DFT results

At the r2SCAN+rVV10 level, hydroxylated m-HfO2(-111) (2.3 nm⁻² terminal OH, 2.3 nm⁻² bridging OH) with 4.6 nm⁻² adsorbed HCl (simulation cell with a 1.31 nm² cross-section parallel to the surface) shows a shift of the vacuum level from the unmodified surface, relative to the potential deep in the slab of 1.17 eV.